Computed values

Task: estimate the transition-state theory on r2SCAN+rVV10 result for the etch step (*O)2Si(CH3)2 + H2O(g) → (*O)2Si(CH3)(OH) + CH4(g) (H2O replacing CH3) on amorphous SiO2 with 4.1 Si-CH3 per nm² (at the Si that starts bonded to O at 1.64, O at 1.65, C at 1.84 and C at 1.85 Å, whose 1.85 Å bond breaks, 1.45 nm² cell) (remark: this method missed its lab check on barriers; may include the release of crowding strain; one patch of a glass that a learned potential made; one site of one small amorphous model).
Answer: log10 of the rate constant of crossing the barrier in s⁻¹ (from the adsorbed state, 25 °C) -25.0 and log10 of the rate constant of crossing the barrier in s⁻¹ (from the adsorbed state, 250 °C) -9.5

Q: What does HSE give for O vacancy near the amorphous Y2O3/amorphous SiO2 interface (layer: amorphous Y2O3, distance from interface 1: 4.3 Å, bonded atoms: 3 Y) (remark: one site in one model)?
A: The net spin moment (charge state +1) is 1 μB, the shortest distance across the vacancy, Y-Y (charge state +1) is 3.60 Å and the largest Hirshfeld spin of one atom, on Y (charge state +1) is 0.23 μB.

Q: What does r²SCAN give for Cu on Ga's site next to Si on As's site in zinc-blende GaAs in F-43m (charge -1, atom: Si with 1 Cu at 2.40 Å and 3 Ga at 2.40 to 2.41 Å, part of the defect)?
A: The Bader charge of Si (ground state) is 0.06 e.

Task: estimate the binary-encounter-Bethe (BEB) theory on G0W0 levels//ωB97X-D3(BJ) result for gaseous PbOCl2 (name: dichlorooxolead) (remark: not checked against measurements; too low, as an outer core shell is left out).
Answer: total electron-impact ionization cross section at 12 eV 0.166 Å², total electron-impact ionization cross section at 15 eV 1.70 Å², total electron-impact ionization cross section at 20 eV 4.63 Å², total electron-impact ionization cross section at 30 eV 8.47 Å², total electron-impact ionization cross section at 50 eV 11.5 Å² and total electron-impact ionization cross section at 70 eV 12.0 Å²

Task: estimate the r2SCAN on r2SCAN+rVV10 geometries result for the reaction Hf-O + CH3OH → Hf-OCH3 + H-O of one molecule with one Hf-O bond in non-crystalline HfSiO4 (a single typical 2.02 Å bond between the attacked Hf (bound to 6 O) and the leaving O (bound to 3 Hf, angles to the bond 113° and 147°)) (remark: the same calculation in r2SCAN+rVV10 missed its lab check on reaction energies; a learned potential made the glass; other bonds change too; the search is unsure in glasses with a metal; the attacked bond doesn't fully break).
Answer: reaction energy (from the free gas and the empty glass, negative if favourable) 0.94 eV

Task: estimate the r²SCAN result for an O atom (bonded to 3 Ga; 2.58 Å from the defect) at interstitial H (charge -1; as a hydroxyl; nearest metals Ga at 2.4 Å, Ga at 2.5 Å, Ga at 2.9 Å, Ga at 3.0 Å and Ga at 3.2 Å) in amorphous ternary oxide containing gallium and zinc in a mole ratio of 5 to 1 (remark: not checked against measurements; a learned potential made the glass; metals trap two of the electrons; includes a lasting rearrangement of the glass; without the cell's charged background, about 0.2 eV higher per unit of positive charge; with the core hole its sign may differ).
Answer: initial-state O 1s binding-energy shift (relative to its element's mean in the defect-free film) -0.16 eV and initial-state O 1s binding-energy shift (relative to the same atom without the defect) -0.15 eV

Q: What does PBEsol + Landauer transport give for Mg at the Σ5 (310)[001] symmetric tilt grain boundary in fcc Rh (substitutional (Rh replaced), solute loading 1.09 atoms per nm²) (remark: the same calculation in r2SCAN missed its lab check on pure metals' clean boundaries; may not be converged)?
A: The specific resistance added to the clean boundary's is -0.026 fΩ m², the specific resistance is 0.517 fΩ m², the mean electron reflection probability is 54.9 % and the Landauer conductance per area is 1.060 ×10¹⁵ S/m².

Task: estimate the PBEsol on r2SCAN+rVV10 geometries result for a free-standing (101) slab of polar orthorhombic (Pca21) ZrO2 with 8 cation layers (polar axis along c, 3 HF adsorbed on each surface per 37 Å² cell) (remark: not checked against measurements; includes the effect of the field from its faces' net charge; the bare film is only metastable; it may have no barrier to the lower form; only metastable).
Answer: energy change from the bare film (per HF taken up, negative if favorable) -1.861 eV